First-principles data

AlGaPAs [Pmc21, No. 26], [001]–[010] shear strain: +3.6% by PET-MAD-S 1.6 (machine-learned potential) → strain energy per atom 2.968 meV/atom, shear stress 1.262 GPa
Ge2BiGaTe5 [P3m1, No. 156], biaxially strained by -4.5% in the (0001) plane by DFT-LDA → strain energy per atom 29.75 meV/atom, average in-plane stress (σ_xx + σ_yy)/2 (tensile > 0) -4.292 GPa
zinc-blende CdTe [F-43m], +3.6% uniaxial strain along [001], other dimensions held by PBE+D3(BJ) → strain energy per atom 6.248 meV/atom, uniaxial stress (tension positive) 1.594 GPa
ZrSi3O8 [C2, No. 5], [010]–[100] shear strain: +1.5% by DFT (PBEsol) → strain energy per atom 0.237 meV/atom, shear stress 0.346 GPa
calcium nitride chloride [R-3m, No. 166], -2% [0001] uniaxial strain by DFT (PBEsol) → strain energy per atom 2.368 meV/atom, uniaxial stress (tension positive) -2.050 GPa
TiSi2O6 [C222, No. 21], +2% [100] uniaxial strain by PET-OMat-S+D3(BJ) (machine-learned potential) → strain energy per atom 2.071 meV/atom, uniaxial stress (tension positive) 2.124 GPa
Si2GeSn [P3m1], +2.25% uniaxial strain along [11-20], other dimensions held by r2SCAN meta-GGA → strain energy per atom 5.067 meV/atom, uniaxial stress (tension positive) 2.969 GPa
TiMoS2Se2 [P3m1, No. 156], (0001)-plane biaxial strain: +4.5%, cell clamped out of plane by GFN1-xTB (tight binding) (remark: doubtful: it relaxed to a cell whose proportions differ from the given one's by over 8%) → strain energy per atom 35.38 meV/atom, average in-plane stress (σ_xx + σ_yy)/2 (tensile > 0) 6.079 GPa